DFT results

Task: estimate the transition-state theory on HSE06-D3(BJ)//r2SCAN+rVV10 result for the reaction O-H* + Hf(NMe2)4 → O-Hf(NMe2)3* + HNMe2 (Hf(NMe2)4 = tetrakis(dimethylamido)hafnium) at a full inhibitor layer of chlorotrimethylsilane (bound by SiMe3Cl + H* → SiC3H9* + HCl; 2.5 per nm²), less one molecule per cell, on amorphous HfO2 surface with an OH density of 6.7 nm⁻² (supercell area 1.19 nm², p_gas = 10 Pa) (remark: not checked against measurements; from a constrained structure, not a true saddle; one patch of a glass that a learned potential made; with estimated vibrations).
Answer: Arrhenius activation energy Ea with the adsorbed state as initial state, T = 250 °C 0.06 eV, log10(k/s⁻¹) from the adsorbed state at 250 °C 9.3, log10(k_rev/s⁻¹) at 250 °C 11.5 and decadic logarithm of the reaction probability per incident molecule at 250 °C 0.0